Computed values

Q: What does HSE06 on r2SCAN geometries give for an O atom (bonded to 2 Ga and 1 Zn; 3.56 Å from the defect) at an O vacancy holding two H (charge 0; as two H on metals; the missing O was bonded to 2 Ga and 2 Zn; nearest metals Zn at 1.7 Å, Ga at 2.0 Å, Ga at 2.2 Å, Zn at 2.4 Å and Zn at 3.5 Å) in amorphous GaZnO_x (Ga/Zn = 2/1) (remark: such values missed their lab check; a learned potential made the glass)?
A: The quadrupole coupling C_Q of ¹⁷O is 5.78 MHz.

Task: estimate the LAK on r2SCAN geometries result for an O atom (bonded to 3 Ga; 2.87 Å from the defect) at an O vacancy (charge +2; the missing O was bonded to 2 Ga and 1 Zn; nearest metals Ga at 2.0 Å, Ga at 2.1 Å, Zn at 2.5 Å, Ga at 3.6 Å and Zn at 3.7 Å) in amorphous Ga-Zn oxide (Ga:Zn = 5:1) (remark: such values missed their lab check; a learned potential made the glass).
Answer: quadrupole coupling C_Q of ¹⁷O 4.37 MHz

Task: estimate the r2SCAN result for an O atom (bonded to 1 In and 2 Zn; 3.57 Å from the defect) at an O vacancy (charge 0; the missing O was bonded to 2 In and 2 Zn; nearest metals In at 1.8 Å, Zn at 1.8 Å, Zn at 2.5 Å, In at 2.7 Å and Zn at 3.1 Å) in amorphous InZnO_x (In/Zn = 1/2) (remark: such values missed their lab check; a learned potential made the glass).
Answer: quadrupole coupling C_Q of ¹⁷O 3.13 MHz and field-gradient asymmetry η 0.34

Q: What does HSE06 on r2SCAN geometries give for an O atom (bonded to 3 Ga; 2.81 Å from the defect) at interstitial H (charge +1; as a hydroxyl; nearest metals Ga at 2.5 Å, Ga at 2.5 Å, Ga at 2.6 Å, Ga at 2.8 Å and Ga at 2.8 Å) in am-Ga₂O₃ (remark: such values missed their lab check; a learned potential made the glass)?
A: The quadrupole coupling C_Q of ¹⁷O is -4.26 MHz.

Q: What does HSE06 on r2SCAN geometries give for an O atom (bonded to 2 Ga and 2 Zn; 3.13 Å from the defect) at an O vacancy holding one H (charge +1; as H on metal; the missing O was bonded to 1 Ga and 2 Zn; nearest metals Zn at 1.7 Å, Zn at 1.8 Å, Ga at 2.9 Å, Zn at 3.0 Å and Zn at 3.5 Å) in amorphous GaZnO_x (Ga/Zn = 1/5) (remark: such values missed their lab check; a learned potential made the glass)?
A: The quadrupole coupling C_Q of ¹⁷O is -1.85 MHz.

Q: What does r2SCAN give for an O atom (bonded to 1 In, 1 Ga and 1 Zn; to 1 In, 1 Ga and 2 Zn without the defect; 3.16 Å from the defect) at an O vacancy with one H 4.8 Å away (charge -1; as H on metal; the missing O was bonded to 1 In and 2 Zn; the metals nearest to the vacant site are In at 1.4 Å, Zn at 2.0 Å, Zn at 2.5 Å, Zn at 3.1 Å and Zn at 3.3 Å) in amorphous indium gallium zinc oxide with an atomic ratio of In:Ga:Zn = 1:1:2 (remark: such values missed their lab check; a learned potential made the glass; metals trap two of the electrons, and in HSE06 such forms are almost never as stable as charge +1)?
A: The quadrupole coupling C_Q of ¹⁷O is -5.17 MHz and the field-gradient asymmetry η is 0.86.

Q: What does LAK on r2SCAN geometries give for an O atom (bonded to 4 Zn at 1.87 to 2.10 Å) in amorphous indium gallium zinc oxide with an atomic ratio of In:Ga:Zn = 1:3:6 (non-defective cell, melt-quench realization 8) (remark: such values missed their lab check; a learned potential made the glass; the sign means little, as η is near 1)?
A: The quadrupole coupling C_Q of ¹⁷O is -2.31 MHz.

Task: estimate the LAK on r2SCAN geometries result for an O atom (bonded to 3 In; 3.37 Å from the defect) at an O vacancy (charge 0; the missing O was bonded to 4 In; nearest metals In at 1.9 Å, In at 2.2 Å, In at 2.3 Å, In at 2.7 Å and In at 3.9 Å) in amorphous indium gallium zinc oxide with an atomic ratio of In:Ga:Zn = 4:1:1 (remark: such values missed their lab check; a learned potential made the glass).
Answer: quadrupole coupling C_Q of ¹⁷O 4.00 MHz